Simulation summary

At the r²SCAN+SOC + Boltzmann transport with a constant mean free path level, Os3ScB4 (Cmcm) (structure optimized with r2SCAN, axes chosen so that b > c > a) (remark: not checked against measurements) shows a transverse orbital magnetoresistance Δρ/ρ (averaged over three axes, with field times mean free path at 100 T nm) of 0.58 %, a transverse orbital magnetoresistance Δρ/ρ (averaged over three axes, with field times mean free path at 1000 T nm) of 30 %, a longitudinal orbital magnetoresistance Δρ/ρ (averaged over three axes, with field times mean free path at 100 T nm) of 0.18 % and a longitudinal orbital magnetoresistance Δρ/ρ (averaged over three axes, with field times mean free path at 1000 T nm) of 5.1 %.
According to LAK + Boltzmann transport with a constant mean free path, Au3Lu (Pmmn) (structure optimized with r2SCAN, axes chosen so that b > c > a) (remark: not checked against measurements) has a transverse orbital magnetoresistance Δρ/ρ (averaged over three axes, with field times mean free path at 100 T nm) of 2.6 %, a transverse orbital magnetoresistance Δρ/ρ (averaged over three axes, with field times mean free path at 1000 T nm) of 63 %, a longitudinal orbital magnetoresistance Δρ/ρ (averaged over three axes, with field times mean free path at 100 T nm) of 1.1 % and a longitudinal orbital magnetoresistance Δρ/ρ (averaged over three axes, with field times mean free path at 1000 T nm) of 17 %.
According to r²SCAN+SOC + Boltzmann transport with a constant mean free path, NaAuGe (Imm2) (r2SCAN structure, axes a < b < c) (remark: not checked against measurements) has a transverse orbital magnetoresistance Δρ/ρ (averaged over three axes, with field times mean free path at 100 T nm) of 0.85 %, a transverse orbital magnetoresistance Δρ/ρ (averaged over three axes, with field times mean free path at 1000 T nm) of 28 %, a longitudinal orbital magnetoresistance Δρ/ρ (averaged over three axes, with field times mean free path at 100 T nm) of 0.43 % and a longitudinal orbital magnetoresistance Δρ/ρ (averaged over three axes, with field times mean free path at 1000 T nm) of 16 %.
At the LAK + Boltzmann transport with a constant mean free path level, full-Heusler SnTiNi2 (geometry optimized at the r²SCAN level) (remark: not checked against measurements; the lattice has imaginary phonons at 295 K in one or more functionals) shows a transverse orbital magnetoresistance Δρ/ρ (averaged over three axes, with field times mean free path at 100 T nm) of 0.57 %, a transverse orbital magnetoresistance Δρ/ρ (averaged over three axes, with field times mean free path at 1000 T nm) of 36 %, a longitudinal orbital magnetoresistance Δρ/ρ (averaged over three axes, with field times mean free path at 100 T nm) of 0.16 % and a longitudinal orbital magnetoresistance Δρ/ρ (averaged over three axes, with field times mean free path at 1000 T nm) of 2.6 %.
At the r²SCAN+SOC + Boltzmann transport with a constant mean free path level, NaCl-type SnP (geometry optimized at the r²SCAN level) (remark: not checked against measurements) shows a transverse orbital magnetoresistance Δρ/ρ (averaged over three axes, with field times mean free path at 100 T nm) of 0.18 %, a transverse orbital magnetoresistance Δρ/ρ (averaged over three axes, with field times mean free path at 1000 T nm) of 7.9 %, a longitudinal orbital magnetoresistance Δρ/ρ (averaged over three axes, with field times mean free path at 100 T nm) of 0.048 % and a longitudinal orbital magnetoresistance Δρ/ρ (averaged over three axes, with field times mean free path at 1000 T nm) of 3.0 %.
According to HSE06 + Boltzmann transport with a constant mean free path, L12 In3Sc (geometry optimized at the r²SCAN level) (remark: not checked against measurements) has a transverse orbital magnetoresistance Δρ/ρ (averaged over three axes, with field times mean free path at 100 T nm) of 1.5 %, a transverse orbital magnetoresistance Δρ/ρ (averaged over three axes, with field times mean free path at 1000 T nm) of 36 %, a longitudinal orbital magnetoresistance Δρ/ρ (averaged over three axes, with field times mean free path at 100 T nm) of 1.2 % and a longitudinal orbital magnetoresistance Δρ/ρ (averaged over three axes, with field times mean free path at 1000 T nm) of 21 %.
At the HSE06 + Boltzmann transport with a constant mean free path level, YCuAs2 (P4/nmm) (r2SCAN structure) (remark: not checked against measurements) shows a transverse orbital magnetoresistance Δρ/ρ (averaged over three axes, with field times mean free path at 100 T nm) of 1.2 %, a transverse orbital magnetoresistance Δρ/ρ (averaged over three axes, with field times mean free path at 1000 T nm) of 51 %, a longitudinal orbital magnetoresistance Δρ/ρ (averaged over three axes, with field times mean free path at 100 T nm) of 0.45 % and a longitudinal orbital magnetoresistance Δρ/ρ (averaged over three axes, with field times mean free path at 1000 T nm) of 6.0 %.
At the LAK + Boltzmann transport with a constant mean free path level, Sn4Li5Na (R3m) (geometry optimized at the r²SCAN level) (remark: not checked against measurements) shows a transverse orbital magnetoresistance Δρ/ρ (averaged over three axes, with field times mean free path at 100 T nm) of 2.5 %, a transverse orbital magnetoresistance Δρ/ρ (averaged over three axes, with field times mean free path at 1000 T nm) of 58 %, a longitudinal orbital magnetoresistance Δρ/ρ (averaged over three axes, with field times mean free path at 100 T nm) of 1.3 % and a longitudinal orbital magnetoresistance Δρ/ρ (averaged over three axes, with field times mean free path at 1000 T nm) of 24 %.
At the r²SCAN+SOC + Boltzmann transport with a constant mean free path level, In9Ni4Y11 (Cmmm) (r²SCAN geometry, c < a < b setting) (remark: not checked against measurements) shows a transverse orbital magnetoresistance Δρ/ρ (averaged over three axes, with field times mean free path at 100 T nm) of 4.4 %, a transverse orbital magnetoresistance Δρ/ρ (averaged over three axes, with field times mean free path at 1000 T nm) of 100 %, a longitudinal orbital magnetoresistance Δρ/ρ (averaged over three axes, with field times mean free path at 100 T nm) of 1.8 % and a longitudinal orbital magnetoresistance Δρ/ρ (averaged over three axes, with field times mean free path at 1000 T nm) of 22 %.
At the r²SCAN + Boltzmann transport with a constant mean free path level, GaMg2Li (Fm-3m) (geometry optimized at the r²SCAN level) (remark: not checked against measurements) shows a transverse orbital magnetoresistance Δρ/ρ (averaged over three axes, with field times mean free path at 100 T nm) of 2.6 %, a transverse orbital magnetoresistance Δρ/ρ (averaged over three axes, with field times mean free path at 1000 T nm) of 81 %, a longitudinal orbital magnetoresistance Δρ/ρ (averaged over three axes, with field times mean free path at 100 T nm) of 1.5 % and a longitudinal orbital magnetoresistance Δρ/ρ (averaged over three axes, with field times mean free path at 1000 T nm) of 32 %.
According to LAK + Boltzmann transport with a constant mean free path, Cu3P (P-3m1) (r2SCAN structure) (remark: not checked against measurements; the lattice has imaginary phonons at 295 K in one or more functionals) has a transverse orbital magnetoresistance Δρ/ρ (averaged over three axes, with field times mean free path at 100 T nm) of 0.97 %, a transverse orbital magnetoresistance Δρ/ρ (averaged over three axes, with field times mean free path at 1000 T nm) of 32 %, a longitudinal orbital magnetoresistance Δρ/ρ (averaged over three axes, with field times mean free path at 100 T nm) of 0.40 % and a longitudinal orbital magnetoresistance Δρ/ρ (averaged over three axes, with field times mean free path at 1000 T nm) of 13 %.
According to PBEsol + Boltzmann transport with a constant mean free path, RhTaSi (Pnma) (r2SCAN cell and atomic positions, with c > a > b) (remark: not checked against measurements) has a transverse orbital magnetoresistance Δρ/ρ (averaged over three axes, with field times mean free path at 100 T nm) of 2.6 %, a transverse orbital magnetoresistance Δρ/ρ (averaged over three axes, with field times mean free path at 1000 T nm) of 92 %, a longitudinal orbital magnetoresistance Δρ/ρ (averaged over three axes, with field times mean free path at 100 T nm) of 1.1 % and a longitudinal orbital magnetoresistance Δρ/ρ (averaged over three axes, with field times mean free path at 1000 T nm) of 24 %.
According to r²SCAN + Boltzmann transport with a constant mean free path, La3Ge3Cl2 (C2/m) (r2SCAN-optimized geometry with lattice parameters b < c < a) (remark: not checked against measurements; without dispersion, so weakly bound layers or chains may lie too far apart) has a transverse orbital magnetoresistance Δρ/ρ (averaged over three axes, with field times mean free path at 100 T nm) of 2.6 %, a transverse orbital magnetoresistance Δρ/ρ (averaged over three axes, with field times mean free path at 1000 T nm) of 57 %, a longitudinal orbital magnetoresistance Δρ/ρ (averaged over three axes, with field times mean free path at 100 T nm) of 1.4 % and a longitudinal orbital magnetoresistance Δρ/ρ (averaged over three axes, with field times mean free path at 1000 T nm) of 20 %.
At the PBEsol + Boltzmann transport with a constant mean free path level, CsCl-type HgLi (geometry optimized at the r²SCAN level) (remark: not checked against measurements) shows a transverse orbital magnetoresistance Δρ/ρ (averaged over three axes, with field times mean free path at 100 T nm) of 0.39 %, a transverse orbital magnetoresistance Δρ/ρ (averaged over three axes, with field times mean free path at 1000 T nm) of 17 %, a longitudinal orbital magnetoresistance Δρ/ρ (averaged over three axes, with field times mean free path at 100 T nm) of 0.15 % and a longitudinal orbital magnetoresistance Δρ/ρ (averaged over three axes, with field times mean free path at 1000 T nm) of 5.8 %.
At the HSE06 + Boltzmann transport with a constant mean free path level, Y5Al3C4 (P4/mbm) (r2SCAN structure) (remark: not checked against measurements) shows a transverse orbital magnetoresistance Δρ/ρ (averaged over three axes, with field times mean free path at 100 T nm) of 1.3 %, a transverse orbital magnetoresistance Δρ/ρ (averaged over three axes, with field times mean free path at 1000 T nm) of 34 %, a longitudinal orbital magnetoresistance Δρ/ρ (averaged over three axes, with field times mean free path at 100 T nm) of 0.36 % and a longitudinal orbital magnetoresistance Δρ/ρ (averaged over three axes, with field times mean free path at 1000 T nm) of 7.2 %.
According to r²SCAN+SOC + Boltzmann transport with a constant mean free path, PtLi2 (P6/mmm) (geometry optimized at the r²SCAN level) (remark: not checked against measurements; the lattice has imaginary phonons at 295 K in one or more functionals) has a transverse orbital magnetoresistance Δρ/ρ (averaged over three axes, with field times mean free path at 100 T nm) of 0.29 %, a transverse orbital magnetoresistance Δρ/ρ (averaged over three axes, with field times mean free path at 1000 T nm) of 17 %, a longitudinal orbital magnetoresistance Δρ/ρ (averaged over three axes, with field times mean free path at 100 T nm) of 0.13 % and a longitudinal orbital magnetoresistance Δρ/ρ (averaged over three axes, with field times mean free path at 1000 T nm) of 7.7 %.